| Compound | Space group | System | Method | Magnetic moment per atom [μ_B/atom] |
|---|---|---|---|---|
| FeS<sub>2</sub>I | C2/m | ε<sub>biax</sub> = +4.5% in the (001) plane | PBEsol | 0.00 |